DFT results

CCl3F (space group Pnma) / PBEsol0 / theoretical band gap Eg 7.2 eV